{"formula": "gaseous W(CO)4(NCMe)⁻", "case": "doublet, anion of: (acetonitrile)tetracarbonyltungsten", "xc": "ωB97X-D3(BJ)", "largest C-W-N angle [degrees]": 153}